Calculations on Br1 Cu2 Hg1 I3 (Cm) with r2SCAN+rVV10 yield a per-atom electron population of the occupied Cu(3d) states of 9.9, a Cu 3d-band center vs. VBM (occupied states) of -1.29 eV, a per-atom electron population of the occupied Hg(5d) states of 10, a Hg 5d-band center vs. VBM (occupied states) of -7.25 eV, a per-atom electron population of the occupied I(5p) states of 5.4 and an I 5p-band center vs. VBM (occupied states) of -3.19 eV.
With r2SCAN meta-GGA, we obtain for Ba5 Ca2 O15 Ta3 (I4/m) a net μ_spin (SOC) of 1.00 μB per formula unit.
With r2SCAN meta-GGA, we obtain for Ga4 Zn2 Zr3 (C2/m) an absorption cross section per unit volume of a small sphere in water from 400 to 700 nm of 12 μm²/μm³ and an absorption cross section per unit volume of a small sphere in water from 700 to 1350 nm of 5.2 μm²/μm³.
With r2SCAN meta-GGA, we obtain for Au3 Ca3 Ga2 (Cmcm) a per-atom electron population of the occupied Au(5d) states of 9.7, a centre of gravity of the occupied Au 5d states with respect to the Fermi energy of -4.94 eV, a per-atom electron population of the occupied Ga(4s) states of 1.6, a centre of gravity of the occupied Ga 4s states with respect to the Fermi energy of -6.28 eV, a per-atom electron population of the occupied Ga(4p) states of 2.9 and a centre of gravity of the occupied Ga 4p states with respect to the Fermi energy of -2.67 eV.
With HSE06 hybrid DFT, we obtain for Cl5 Cs1 Cu1 Rb2 (Ibam) a theoretical E_gap of 2.32 eV.
Calculations on Au1 Cu6 Ga2 (Immm) with r2SCAN meta-GGA yield a real permittivity ε′ at 633 nm of -17 and an imaginary part of the dielectric function at 633 nm of 11.
Calculations on I6 Li2 Zr1 (R-3) with HSE06 hybrid DFT yield a theoretical Eg^dir of 2.63 eV, a theoretical E_gap with SO coupling of 2.19 eV and a theoretical lowest direct energy gap with spin–orbit effects of 2.26 eV.
With r2SCAN+rVV10, we obtain for Cu1 In1 Te3 Zr1 (P2₁/m) a mean atomic volume of 28.2 Å³/atom.